Computed values

Zr3TiIn3Se8 (R-3m, rhombohedral), neutral vacancy on the Zr sublattice (VZr), 30-atom supercell, referenced to the pure elements
functional: GGA-PBEsol
defect formation enthalpy ΔH_f: 2.34 eV

La2Pd4GaAl3 (C222), neutral Pd vacancy (site 1 of 3), 30-atom cell, from the pure elements
functional: PET-MAD-S 1.6 (machine-learned potential)
remark: doubtful: it relaxed to a cell whose proportions differ from the given one's by over 8%
defect formation enthalpy ΔH_f: 1.84 eV

Nb6Si5 (C2/c, monoclinic), neutral vacancy on the Nb sublattice (VNb) (5-fold site), supercell size: 44 atoms, chemical potential limit: Si-rich
functional: GGA-PBEsol
defect formation enthalpy ΔH_f: 1.41 eV

SnGe11 (Pmm2, orthorhombic), neutral vacancy on the Ge sublattice (VGe) (site 3 of 7), supercell size: 24 atoms, chemical potential limit: Ge-rich
functional: optB88-vdW
remark: doubtful: it includes the strain energy of another functional's geometry
defect formation enthalpy ΔH_f: 0.93 eV

Nb2FeB2 (P4/mbm, tetragonal), neutral vacancy on the Nb sublattice (VNb), 30-atom supercell, referenced to the pure elements
functional: r2SCAN meta-GGA
remark: doubtful: it includes the strain energy of another functional's geometry
defect formation enthalpy ΔH_f: 5.22 eV

YPd3Se4 (Pm-3n, cubic), neutral antisite Pd on the Se sublattice (PdSe), 32-atom supercell, referenced to the pure elements
functional: r2SCAN meta-GGA
defect formation enthalpy ΔH_f: 2.19 eV

cadmium monoxide (P6_3mc, hexagonal), neutral vacancy on the O sublattice (VO) (site 2 of 2), supercell size: 32 atoms, chemical potential limit: O-rich
functional: DFT-LDA
remark: doubtful: it includes the strain energy of another functional's geometry
defect formation enthalpy ΔH_f: 2.82 eV

ScTiIrNi (F-43m), neutral Ti-on-Ir antisite, 32-atom cell, from the pure elements
functional: r2SCAN+rVV10
defect formation enthalpy ΔH_f: 2.51 eV

ordered Sn0.5Ge0.5Te (Pm, monoclinic), neutral antisite Ge on the Sn sublattice (GeSn) (site 2 of 2), 32-atom supercell, referenced to the pure elements
functional: GGA-PBEsol
defect formation enthalpy ΔH_f: 0.36 eV

CoPt4Ni3Si4 (Pm), neutral H interstitial, 24-atom cell, from the pure elements
functional: optB88-vdW
remark: doubtful: it includes the strain energy of another functional's geometry
defect formation enthalpy ΔH_f: 1.15 eV

BaIn4Ga3 (P4/mmm, tetragonal), neutral vacancy on the Ga sublattice (VGa) (8-fold site), 32-atom supercell, referenced to the pure elements
functional: HSE06 hybrid DFT
remark: doubtful: it includes the strain energy of another functional's geometry
defect formation enthalpy ΔH_f: 0.07 eV

Zr2V3Al (R-3m, rhombohedral), neutral antisite vanadium on the Al sublattice, 24-atom supercell, referenced to the pure elements
functional: PBEsol+SOC
defect formation enthalpy ΔH_f: 0.58 eV